DFT results

Formula & Space group & Method & Result \\
\hline
BeCN2 & I-4m2 & HSE06 hybrid DFT & calculated smallest direct gap 5.591 eV \\
rhombohedral Ge$_2$Sn$_3$ & R3m & r2SCAN meta-GGA & calculated band gap 0.00 eV \\